First-principles data

At the LAK level, LaYRu4Si4 (Cmmm) (remark: doubtful: it includes the strain energy of another functional's geometry) shows an alloy formation enthalpy from the I4/mmm parent compounds LaRu₂Si₂ and YRu₂Si₂ of 10.38 meV per atom.